Compound, Space group, Theory, Energy above hull [meV/atom], Density [g/cm³]
Cl8MnRbZn2, P-1, r²SCAN+U+rVV10, 56, 3.15